Al₂NiCo [P4/mmm, #123] | HSE06 (remark: without LO-TO splitting) | highest Γ-point phonon frequency 398 1/cm
Pb2HgSeTe2 [Imm2] | HSE06 | computed band gap 0.0 eV
TiNb2Sn [P42/mmc] | AM05 (remark: doubtful: it includes the strain energy of another functional's geometry) | formation enthalpy -0.2 eV/atom
C₉H₉ClO₃ [P2₁, #4], P = 2 GPa | rVV10 (remark: doubtful) | CBM effective mass 4.89 m₀
IrAg₂BaF₈ [P2/m, #10] | SevenNet-0 (machine-learned potential) | formation enthalpy -1.9 eV/atom
AlCdAgTe₃ [Cm, #8], +0.8% isotropic strain within the (001) plane | r²SCAN | direction-averaged hole mass m_h (harmonic mean) 0.650 m₀ | energy relative to the unstrained structure 0.678 meV atom⁻¹ | average in-plane normal stress (+ tensile, − compressive) 0.455 GPa
GaIn₃Te₂Se₂ [R3m, #160], -1.2% isotropic strain within the (0001) plane | HSE06+D3 | computed minimum direct band gap 0.797 eV | energy relative to the unstrained structure 2.011 meV atom⁻¹ | average in-plane normal stress (+ tensile, − compressive) -1.468 GPa
InGaPAs [Pmm2, #25], P = 1 GPa | GLLB-SC | computed minimum direct band gap 0.952 eV